DFT results

1. rhombohedral Nb<sub>3</sub>Mo<sub>3</sub>AlSn in No. 146: r²SCAN elongation of the crystal's equilibrium form 1.01, Wulff shape flatness 1, mean specific surface energy of the Wulff polyhedron 2.46 J/m², formation energy at a particle size of 5 nm 0.107 eV per atom, sphericity Ψ of the equilibrium particle shape 0.98
2. hexagonal AlTi<sub>2</sub>V<sub>2</sub>N<sub>3</sub> in No. 194: r²SCAN+rVV10 elongation of the crystal's equilibrium form 1.28, Wulff shape flatness 1, largest {hkl} Wulff area fraction 46 %, mean specific surface energy of the Wulff polyhedron 2.398 J/m², formation energy at a particle size of 5 nm -1.275 eV per atom, sphericity Ψ of the equilibrium particle shape 0.94
3. Re2C in P63/mmc: r²SCAN elongation of the crystal's equilibrium form 1.01, Wulff shape flatness 1, largest {hkl} Wulff area fraction 35 %, mean specific surface energy of the Wulff polyhedron 3.87 J/m², formation energy at a particle size of 5 nm 0.266 eV per atom, sphericity Ψ of the equilibrium particle shape 0.95
4. Ag2HgSnTeSe3 in Cm: r²SCAN+rVV10 (remark: with most of the surface rearranged) elongation of the crystal's equilibrium form 1.02, Wulff shape flatness 1.12, largest {hkl} Wulff area fraction 31 %, mean specific surface energy of the Wulff polyhedron 0.367 J/m², formation energy at a particle size of 5 nm -0.141 eV per atom, sphericity Ψ of the equilibrium particle shape 0.92
5. tetragonal ZnP<sub>4</sub> in No. 92: r²SCAN+rVV10 elongation of the crystal's equilibrium form 1.09, Wulff shape flatness 1, largest {hkl} Wulff area fraction 40 %, mean specific surface energy of the Wulff polyhedron 0.80 J/m², formation energy at a particle size of 5 nm -0.036 eV per atom
6. ScZr2Bi in Cmcm: r²SCAN elongation of the crystal's equilibrium form 1, Wulff shape flatness 1.642, largest {hkl} Wulff area fraction 42 %, mean specific surface energy of the Wulff polyhedron 1.09 J/m², formation energy at a particle size of 5 nm -0.228 eV per atom, sphericity Ψ of the equilibrium particle shape 0.88
7. orthorhombic Zn<sub>2</sub>SiO<sub>5</sub> in No. 44: r²SCAN+rVV10 elongation of the crystal's equilibrium form 1.17
8. orthorhombic Co<sub>7</sub>Ni<sub>5</sub> in No. 25: r²SCAN elongation of the crystal's equilibrium form 1.004, Wulff shape flatness 1, mean specific surface energy of the Wulff polyhedron 2.34 J/m², formation energy at a particle size of 5 nm 0.214 eV per atom, sphericity Ψ of the equilibrium particle shape 0.93
9. Y6WO12 in R-3: r²SCAN+rVV10 elongation of the crystal's equilibrium form 1, Wulff shape flatness 1.13, largest {hkl} Wulff area fraction 61 %, mean specific surface energy of the Wulff polyhedron 1.201 J/m², formation energy at a particle size of 5 nm -3.542 eV per atom, sphericity Ψ of the equilibrium particle shape 0.86
10. tetragonal MgHgSi<sub>2</sub>As<sub>4</sub> in No. 82: r²SCAN elongation of the crystal's equilibrium form 1.03, Wulff shape flatness 1, largest {hkl} Wulff area fraction 49 %, mean specific surface energy of the Wulff polyhedron 0.66 J/m², formation energy at a particle size of 5 nm -0.110 eV per atom, sphericity Ψ of the equilibrium particle shape 0.94
11. cubic ScZrOs<sub>2</sub> in No. 225: r²SCAN (remark: with most of the surface rearranged) elongation of the crystal's equilibrium form 1, Wulff shape flatness 1, mean specific surface energy of the Wulff polyhedron 2.506 J/m², formation energy at a particle size of 5 nm -0.223 eV per atom, sphericity Ψ of the equilibrium particle shape 0.97
12. La3NiIr2 in Pnma: r²SCAN elongation of the crystal's equilibrium form 1.12, Wulff shape flatness 1.1, largest {hkl} Wulff area fraction 34.7 %, mean specific surface energy of the Wulff polyhedron 0.93 J/m², formation energy at a particle size of 5 nm -0.450 eV per atom, sphericity Ψ of the equilibrium particle shape 0.94
13. Ba2Ta5O9 in P4/mmm: r²SCAN elongation of the crystal's equilibrium form 1, Wulff shape flatness 1.22, largest {hkl} Wulff area fraction 31 %, mean specific surface energy of the Wulff polyhedron 1.44 J/m², formation energy at a particle size of 5 nm -2.672 eV per atom, sphericity Ψ of the equilibrium particle shape 0.90
14. icosahedral boron arsenide (B<sub>6</sub>As): r²SCAN elongation of the crystal's equilibrium form 1.08, Wulff shape flatness 1, largest {hkl} Wulff area fraction 51 %, mean specific surface energy of the Wulff polyhedron 2.328 J/m², formation energy at a particle size of 5 nm -0.034 eV per atom, sphericity Ψ of the equilibrium particle shape 0.92
15. tetragonal Nb<sub>3</sub>B<sub>2</sub> in No. 127: r²SCAN elongation of the crystal's equilibrium form 1, Wulff shape flatness 1.04, largest {hkl} Wulff area fraction 36 %, mean specific surface energy of the Wulff polyhedron 3.13 J/m², formation energy at a particle size of 5 nm -0.404 eV per atom, sphericity Ψ of the equilibrium particle shape 0.96
16. rhombohedral CuGeAsTe in No. 160: r²SCAN+rVV10 (remark: with most of the surface rearranged) elongation of the crystal's equilibrium form 1.28, Wulff shape flatness 1, largest {hkl} Wulff area fraction 60 %, mean specific surface energy of the Wulff polyhedron 0.50 J/m², formation energy at a particle size of 5 nm 0.062 eV per atom, sphericity Ψ of the equilibrium particle shape 0.91